GaCuRuMg (space group Pmmm, #47) was studied in r2SCAN, where its worst-axis ρ0λ equals 16.5 ×10⁻¹⁶ Ω m². Within r2SCAN, Pt2RhSi (space group Fmmm) is found to have a worst-axis ρ0λ of 17.9 ×10⁻¹⁶ Ω m². Within r2SCAN, AlGe (space group Cm) is found to have a worst-axis ρ0λ of 71.9 ×10⁻¹⁶ Ω m². GaAuNi4 (space group C2/m, #12) was studied in r2SCAN, where its worst-axis ρ0λ equals 9.88 ×10⁻¹⁶ Ω m² and its transport spin polarization Pt equals 50 %. Within r2SCAN, ZrHf2Mg2 (space group I4/mmm, #139) is found to have a worst-axis ρ0λ of 48.3 ×10⁻¹⁶ Ω m². ScCoSn3 (space group Cmmm) was studied in r2SCAN, where its worst-axis ρ0λ equals 61.0 ×10⁻¹⁶ Ω m². Within r2SCAN, Ir2WV (space group Cmmm, #65) is found to have a worst-axis ρ0λ of 8.72 ×10⁻¹⁶ Ω m². GaAu3Ba2 (space group Pmm2, #25) was studied in r2SCAN, where its worst-axis ρ0λ equals 23.1 ×10⁻¹⁶ Ω m². Within r2SCAN+rVV10, Ba12Pd5Pt (space group C2/m) is found to have a worst-axis ρ0λ of 48.8 ×10⁻¹⁶ Ω m². Within r2SCAN, Cu6Pd12Ta (space group R-3, #148) is found to have a worst-axis ρ0λ of 23.4 ×10⁻¹⁶ Ω m². Within r2SCAN+rVV10, ZnLa3O (space group Imma, #74) is found to have a worst-axis ρ0λ of 22.7 ×10⁻¹⁶ Ω m². Within r2SCAN, La2Ni3CuGe4 (space group P-4m2) is found to have a worst-axis ρ0λ of 25.3 ×10⁻¹⁶ Ω m². Mo3Nb6Ta (space group P21/m, #11) was studied in r2SCAN, where its worst-axis ρ0λ equals 8.73 ×10⁻¹⁶ Ω m². Within r2SCAN, In4Ni4La3 (space group Immm, #71) is found to have a worst-axis ρ0λ of 29.9 ×10⁻¹⁶ Ω m². Within r2SCAN, Rh5Ti4Zr (space group P4/mmm, #123) is found to have a worst-axis ρ0λ of 35.4 ×10⁻¹⁶ Ω m². Cr2Co3Ir3 (space group Pm) was studied in r2SCAN, where its worst-axis ρ0λ equals 15.8 ×10⁻¹⁶ Ω m² and its transport spin polarization Pt equals -35 %. Within r2SCAN, Nb6ZnS8 (space group P-3, #147) is found to have a worst-axis ρ0λ of 83.8 ×10⁻¹⁶ Ω m². LaCa2SbN (space group P4/mmm, #123) was studied in r2SCAN, where its worst-axis ρ0λ equals 25.8 ×10⁻¹⁶ Ω m². RuCaSi3 (space group I4mm, #107) was studied in r2SCAN, where its worst-axis ρ0λ equals 19.1 ×10⁻¹⁶ Ω m². Within r2SCAN, ZrTaRu2Si2 (space group Pm) is found to have a worst-axis ρ0λ of 52.7 ×10⁻¹⁶ Ω m². Within r2SCAN, YPd2 (space group Cmcm) is found to have a worst-axis ρ0λ of 20.1 ×10⁻¹⁶ Ω m². Within r2SCAN+rVV10, SnZnBa2N (space group P21/m, #11) is found to have a worst-axis ρ0λ of 442 ×10⁻¹⁶ Ω m² and a transport spin polarization Pt of 4 %. TiTeSe (space group P3m1, #156) was studied in r2SCAN+rVV10, where its worst-axis ρ0λ equals 214 ×10⁻¹⁶ Ω m². Within r2SCAN, Pt7Rh4Zr (space group P-1, #2) is found to have a worst-axis ρ0λ of 13.0 ×10⁻¹⁶ Ω m². Within r2SCAN, CrMoV6 (space group Cmmm, #65) is found to have a worst-axis ρ0λ of 13.8 ×10⁻¹⁶ Ω m². ScTaGe (space group I4/mmm) was studied in r2SCAN, where its worst-axis ρ0λ equals 35.3 ×10⁻¹⁶ Ω m². GdFe2Si2 (space group I4/mmm) was studied in r2SCAN, where its worst-axis ρ0λ equals 24.2 ×10⁻¹⁶ Ω m² and its transport spin polarization Pt equals 82 %. Within r2SCAN, ZnCu2O4 (space group R3m, #160) is found to have a worst-axis ρ0λ of 686 ×10⁻¹⁶ Ω m². Within r2SCAN, Al5CuCo2Ti2 (space group P4/mbm, #127) is found to have a worst-axis ρ0λ of 31.2 ×10⁻¹⁶ Ω m². Within r2SCAN+U, Ni2Tl2O5 (space group P4/mmm, #123) is found to have a worst-axis ρ0λ of 193 ×10⁻¹⁶ Ω m². Bi2IrMg8 (space group C2/m, #12) was studied in r2SCAN, where its worst-axis ρ0λ equals 33.6 ×10⁻¹⁶ Ω m². Within r2SCAN, Al2Ir2CoFeZr2 (space group P-4m2, #115) is found to have a worst-axis ρ0λ of 44.2 ×10⁻¹⁶ Ω m².